| formula | symmetry | system | theory | remark | largest atomic spin magnetic moment [Bohr magnetons] |
|---|---|---|---|---|---|
| BaCuV2F11 | No. 87 | - | PBE+U | - | 1.280 |
| CdMnTe2 | No. 8 | - | HSE | - | 4.428 |
| VNbO4 | I41md | spins alternating (001) planes | RPBE | - | 1.225 |
| CuMnSeTe | No. 42 | - | LDA | not the ground state | 3.122 |